We ran the study of a defect in DD-RSH-CAM (with r²SCAN+rVV10's lattice and size correction) on a native tellurium interstitial (Te_i) in cinnabar-type HgTe and found that its defect's donor level by DD-RSH-CAM, below the conduction-band bottom is 0.44 eV and its defect's deepest level by DD-RSH-CAM, from the nearer band edge is 0.40 eV.
We ran the study of a defect in DD-RSH-CAM (with r²SCAN's lattice and size correction) on the hydrogen interstitial (H_i) in rhombohedral Ho3ScO6 in R-3, rhombohedral (remark: 4f levels left out) and found that its defect's donor level by DD-RSH-CAM, below the conduction-band bottom is 2.63 eV, its defect's acceptor level by DD-RSH-CAM, above the valence-band top is 4.81 eV, its defect's deepest level by DD-RSH-CAM, from the nearer band edge is 2.63 eV and its formation energy of interstitial H⁺ at the valence-band top, from H2 gas, by DD-RSH-CAM is -3.04 eV.
We ran the study of a defect in DD-RSH-CAM (with r²SCAN+rVV10's lattice and size correction) on the chlorine interstitial (Cl_i) in rhombohedral As2Te2S in R-3m, rhombohedral and found that its defect's donor level by DD-RSH-CAM, below the conduction-band bottom is 0.20 eV, its defect's acceptor level by DD-RSH-CAM, above the valence-band top is 0.65 eV and its defect's deepest level by DD-RSH-CAM, from the nearer band edge is 0.20 eV.
We ran a hydrogen-like model (on r²SCAN's band mass) on the sodium interstitial (Na_i) in zincblende GaAs in F-43m, cubic (remark: a hydrogen-like estimate) and found that its defect's donor level by DD-RSH-CAM, below the conduction-band bottom is 0.01 eV and its defect's deepest level by DD-RSH-CAM, from the nearer band edge is 0.01 eV.